Computed values

fluorinated β-Ga2O3(010), with 11.6 F per nm², reaction GaI* + 2 F* → Ga vacancy + GaF2I(g) at a top Ga atom (originally bonded to 3 F and 2 O), 1.37 nm² cell by ωB97M-V//r²SCAN+rVV10 (remark: not checked against measurements; the surface is metastable, as it has a lower form) => desorption energy of the etching product 4.98 eV
clean Mo(110) surface, reaction MoO2Cl2 → MoO2Cl* + Cl* at a full inhibitor layer of 2,2,6,6-tetramethyl-3,5-heptanedione (enol) (bound by Hthd → C11H19O2* + ½ H2; 1.3 per nm²), 1.54 nm² cell, gas at 10 Pa by transition-state theory on r²SCAN+rVV10 (remark: not checked against measurements; an upper limit; with estimated vibrations) => log10 of the reaction probability per surface collision at 400 °C 0.0
amorphous SiBCN with 8 at.% H (Si28B24N54C8H10 model), reaction Si-N + H2O → Si-OH + H-N of one molecule with one Si-N bond, at the bond with the lowest transition state found by PBE0-D3(BJ) on r²SCAN+rVV10 geometries (remark: barely checked against measurements; the glass is a bond-switching model; this glass's gap and easiest reactions may be those of defects; probably about 0.2 eV too low, to judge by coupled cluster on molecules; the molecule may have easier ways to react) => transition-state energy above the molecule's lowest state beside the bond 0.23 eV
Ru(C9H6NO)(H2O)4²⁺ (aq), octahedral, doublet, ligand bound by 1 phenolic O and 1 ring N; ligand, in any protonation state: 8-hydroxyquinolinate by ωB97M-V/SMD//B3LYP-D4 with no outer waters => Wiberg bond order from Ru to the ligand's phenolic O 0.68, Ru–N(ring) Wiberg bond index 0.49, smallest Wiberg bond order among the Ru–OH2 bonds 0.26, maximum Ru–OH₂ Wiberg bond index 0.37